At the DFT (r2SCAN) level, Ca2CuIrN2 in Pmmm (remark: metallic, and in good metals electrons carry most of the heat) shows a bulk over shear modulus of 2.05, a longitudinal sound speed of 5.48 km/s, a transverse sound speed of 2.98 km/s, a mean sound speed of 3.33 km/s, a Debye temperature of 393 K and a minimum lattice thermal conductivity of 1.0 W/(m K).

According to DFT (r2SCAN), La2Ru in Pnma has a volume of 28 Å³ per atom.

At the r2SCAN+rVV10 level, Tl2Sn3Se6 in C2/m shows a unscreened plasma energy of free electrons of 2.38 eV, a least unscreened plasma energy over polarisations of 2.04 eV, a lowest plasmon of 15.90 eV, a sunlight absorbed by an opaque piece of 64 %, a daylight through a 10 nm film of 44 % and a width of hyperbolic range of 0.00 eV.

At the DFT (r2SCAN) level, Zr4MnNi in I422 shows a log moment slope with log volume of 1.96 and a hydrostatic bulk modulus of 103 GPa.

At the r2SCAN+U level, TlNpNbO6 in P-31c shows an electrons per atom (filled shells, Np 5f) of 3.5, a band centre from the valence band top (filled shells, Np 5f) of -1.98 eV, an electrons per atom (filled shells, Nb 4d) of 2.5, a band centre from the valence band top (filled shells, Nb 4d) of -4.04 eV, an electrons per atom (filled shells, O 2p) of 4.6 and a band centre from the valence band top (filled shells, O 2p) of -2.79 eV.

According to r2SCAN+rVV10, SrCaZnSbAs in Cmc21 has a mean Bader basin volume (Sr) of 21.1 Å³, a mean Bader basin volume (Ca) of 13.8 Å³, a mean Bader basin volume (Zn) of 17.5 Å³, a mean Bader basin volume (Sb) of 46.3 Å³ and a mean Bader basin volume (As) of 35.3 Å³.

According to r2SCAN+rVV10, C14H34N4O4 in P-1 has a nearest neighbours (H–O) of 0.98 Å, a nearest neighbours (H–N) of 1.01 Å, a nearest neighbours (C–H) of 1.09 Å and a nearest neighbours (C–O) of 1.27 Å.

According to DFT (r2SCAN), Cs3KAu3 in C2/m has a field gradient Vzz (K) of 1.35 ×10²¹ V/m², a field gradient's asymmetry (K) of 0.30, a quadrupole coupling size (K) of 1.98 MHz and a highest NQR line (K) of 1.00 MHz.

At the r2SCAN+rVV10 shifted to the HSE06 gap level, K4Tb3ErS8 in R-3m shows a refractive index at long wavelengths of 2.16, an electronic permittivity of 4.68, a refractive index at 589 nm of 2.26, a birefringence at long wavelengths of 0.105, a birefringence at 589 nm of 0.133 and a Abbe number of 15.

According to DFT (r2SCAN), Sc6Co5Ni in Cmmm has a mean Bader charge (Sc) of 1.44 e, a mean Bader charge (Co) of -1.42 e and a mean Bader charge (Ni) of -1.50 e.

At the DFT (r2SCAN) level, LaRh2Bi2 in P21/m shows a states at Fermi level with spin-orbit coupling of 0.64 per eV per atom.

According to r2SCAN+U, Na2FeF6 in I4/mmm has a mean Bader basin volume (Na) of 9.3 Å³, a mean Bader basin volume (Fe) of 6.1 Å³ and a mean Bader basin volume (F) of 14.4 Å³.

According to r2SCAN+rVV10, VHTe2 in R3m has an energy above hull of 105 meV/atom, a cohesive energy of 3.38 eV/atom, a density of 6.79 g/cm³ and a formation energy with spin-orbit coupling of -0.302 eV/atom.

According to r2SCAN+rVV10, C5H7NO5S in P21/c has an electron mass (along b) of 2.5 m_e and an electron mass (at 4° from a) of 37 m_e.

According to DFT (r2SCAN), SrIrAl9 in P63/mmc has a mean Bader basin volume (Sr) of 19.6 Å³, a mean Bader basin volume (Ir) of 40.4 Å³ and a mean Bader basin volume (Al) of 16.0 Å³.

According to r2SCAN+U, CaBiCrO5 in P21/c has a volume of 16 Å³ per atom.

According to r2SCAN+rVV10 shifted to the HSE06 gap, Ca2(O2)Cl2 in C2/m has an onset of direct absorption at 1 per μm of 5.30 eV, a theoretical onset above band gap of 0.27 eV, an onset of direct absorption at 10 per μm of 8.09 eV, a direct absorption at 589 nm of 0.00 per μm and an efficiency of an ideal solar cell 0.5 μm thick by direct absorption of 0.0 %.

According to r2SCAN+rVV10 shifted to the HSE06 gap, C12H12Br6N6Re in P-1 has a refractive index at 589 nm (at 30° from a) of 1.81, a refractive index at 589 nm (nearly perpendicular to the ab plane) of 2.07 and a refractive index at 589 nm (at 24° from b) of 2.16.

At the DFT (r2SCAN) level, Na4PuO4 in C2/m shows an energy above hull of 7 meV/atom, a cohesive energy of 4.28 eV/atom, a density of 4.87 g/cm³ and a formation energy with spin-orbit coupling of -2.191 eV/atom.

At the r2SCAN+rVV10 level, Cs4Ga2S5 in P-1 shows a volume of 32 Å³ per atom.

According to DFT (r2SCAN), ordered IrGe0.5Si0.5 in Pmn21 has a mean Bader basin volume (Ir) of 18.9 Å³, a mean Bader basin volume (Ge) of 12.3 Å³ and a mean Bader basin volume (Si) of 9.5 Å³.

According to r2SCAN+rVV10, Am2Bi in I4/mmm has a sizes of spin moments (with spin-orbit coupling, Bi) of 0.15 μB and a net spin moment (with spin-orbit coupling) of 14.29 μB per formula unit.

According to DFT (r2SCAN), MnZn13 in C2/m has a states at the Fermi level of 0.21 per eV per atom.

At the r2SCAN+U level, K4MnMo4O15 in P-3 shows a field gradient Vzz (Mn) of 0.32 ×10²¹ V/m², a field gradient's asymmetry (Mn) of 0.00, a quadrupole coupling size (Mn) of 2.57 MHz and a highest NQR line (Mn) of 0.770 MHz.

According to r2SCAN+U, CaMgCo2F8 in Cmmm has a nearest neighbours (Mg–F) of 1.99 Å, a nearest neighbours (Co–F) of 2.01 Å and a nearest neighbours (Ca–F) of 2.20 Å.

At the r2SCAN+rVV10 level, Sr3Ag2Sb3 in Cmcm shows an absorption of a small sphere in water (400 to 700 nm) of 10 μm²/μm³ and an absorption of a small sphere in water (700 to 1350 nm) of 4.6 μm²/μm³.

At the r2SCAN+rVV10 level, K2PbTh2Te6 in C2/m shows a nearest neighbours (Th–Te) of 3.13 Å, a nearest neighbours (Pb–Te) of 3.26 Å and a nearest neighbours (K–Te) of 3.50 Å.

At the DFT (r2SCAN) level, Y2Ni4InSi3 in P-4m2 shows a formation energy of -0.7 eV per atom.

According to hybrid DFT (HSE06), BaAgFeF7 in Cc has a theoretical band gap of 3.1 eV.

At the DFT (r2SCAN) level, Ti3MoGa2C2 in P3m1 shows a plasma frequency of 2.41 eV, a rms Fermi velocity of 3.74 ×10⁵ m/s, a resistivity times mean free path of 34.6 ×10⁻¹⁶ Ω m², a lowest plasma frequency of 1.47 eV, a highest plasma frequency of 2.77 eV and a resistivity times mean free path along best axis of 26.8 ×10⁻¹⁶ Ω m².

At the r2SCAN+rVV10 level, PaOI in R-3m shows a formation energy of -2.4 eV per atom.

At the DFT (r2SCAN) level, Ti12GaAl3 in Pmmm shows a net magnetic moment of 0.0 μB per atom.